Simulation summary

## ordered inverse spinel O4SnZn2 [P4_122], Pd interstitial (Pd(i))
r2SCAN meta-GGA results
remark: this charge state isn't settled
QTAIM charge of the Pd atom with the defect in the +2 charge state: 0.95 e